1. Ti3Pd4Sb4 in P-43m: DFT (PBE) net magnetic moment μ 0.00 μ_B/atom
2. Tl2HgTe2 in #55: r²SCAN+rVV10 net magnetic moment μ 0.00 μ_B/atom
3. TaNiOs2 in #40: DFT (r2SCAN) net magnetic moment μ 0.00 μ_B/atom
4. CsTaF6 in #148: r²SCAN+rVV10 net magnetic moment μ 0.00 μ_B/atom
5. RuRhGaGe2 in #116: DFT (r2SCAN) net magnetic moment μ 0.00 μ_B/atom
6. CaBe2N2 in #140: r²SCAN+rVV10 net magnetic moment μ 0.00 μ_B/atom
7. La3Au3Sb4 in I-43d: DFT (r2SCAN) net magnetic moment μ 0.00 μ_B/atom
8. LuB12 in Fm-3m: DFT (r2SCAN) net magnetic moment μ 0.00 μ_B/atom
9. cobalt ludwigite (Co3O2(BO3)): r²SCAN+rVV10 net magnetic moment μ 0.33 μ_B/atom
10. La2Zr2As2O3 in I4/mmm: DFT (r2SCAN) net magnetic moment μ 0.00 μ_B/atom
11. VTcBr6 in #157: r²SCAN+U+rVV10 net magnetic moment μ 0.00 μ_B/atom
12. W2N3 in #115: DFT (r2SCAN) net magnetic moment μ 0.00 μ_B/atom
13. As2O3 in #220: HSE06+D3 net magnetic moment μ 0.00 μ_B/atom
14. Pt2SnSi in #59: DFT (r2SCAN) net magnetic moment μ 0.00 μ_B/atom
15. NaCa2LaS4 in Cmmm: r²SCAN+rVV10 net magnetic moment μ 0.00 μ_B/atom
16. Cs2CdGeI6 in #38: DFT (r2SCAN) net magnetic moment μ 0.00 μ_B/atom
17. Rb2Bi2SnS6 in #147: DFT (r2SCAN) net magnetic moment μ 0.00 μ_B/atom
18. NaAuCl2 in C2/m: r²SCAN+rVV10 net magnetic moment μ 0.00 μ_B/atom
19. C11b TaNi2: DFT (r2SCAN) net magnetic moment μ 0.00 μ_B/atom
20. Tl2O in P-4m2: rev-vdW-DF2 net magnetic moment μ 0.00 μ_B/atom
21. Ba5Mn2Te2F10 in #166: r²SCAN+U net magnetic moment μ 0.00 μ_B/atom
22. BPO4 in Cc: DFT (r2SCAN) net magnetic moment μ 0.00 μ_B/atom
23. Ba3SrB8O16 in P2: r²SCAN+rVV10 net magnetic moment μ 0.00 μ_B/atom
24. perovskite EuNiO3 in #62: DFT (PBE) net magnetic moment μ 1.11 μ_B/atom